Simulation summary

## reaction PH* → H* + P* on Mo/N-terminated β-Mo2N(001)
rev-vdW-DF2 results
remark: this method missed its lab check; the program warned about an electronic state; the saddle is mainly another motion than the bond's breaking
energy barrier for the surface reaction from the adsorbed initial state: 0.30 eV

## amorphous InGaZnO₄ quenched at 3 K/ps, In atom (neighbours O at 2.05, 2.07, 2.10 and 2.20 Å; nearest metal Ga at 2.98 Å; 2.12 Å from the defect) at an O vacancy (charge +1; the missing O was bonded to 2 In, 1 Ga and 1 Zn; nearest metals Ga at 1.6 Å, Zn at 2.0 Å, In at 2.1 Å, In at 2.5 Å and Zn at 3.3 Å)
LAK on r2SCAN geometries results
remark: a learned potential made the glass; this form is never the stable one in HSE06
atomic s spin population ρ_s in the PAW sphere: 0.011 electrons
p contribution to the atom's net spin in its projector augmented-wave (PAW) sphere: 0.028 electrons
l = 2 spin population in the atom's PAW augmentation sphere: 0.012 electrons

## CH₃OH on the mixed aluminum/scandium-terminated Al₃Sc (111) surface
rev-vdW-DF2 results
shortest O–Sc bond length between adsorbate and surface: 2.25 Å
intramolecular C–H bond length of the adsorbed species: 1.10 Å
intramolecular C–O bond length of the adsorbed species: 1.45 Å
intramolecular O–H bond length of the adsorbed species: 0.98 Å

## cyclo[CH2CHCHCHCH2CHCHCH] adsorbed on Si-terminated PtSi(011) (axes b < a < c)
r2SCAN+rVV10//rev-vdW-DF2 results
remark: the same calculation in rev-vdW-DF2 missed its lab check
E_f (vs. CH₄(g), H₂(g)): 7.52 eV